DFT results

[PET-OMAD-S (machine-learned potential)] orthorhombic PtCuMoTa [No. 47]: K_0 = 228 GPa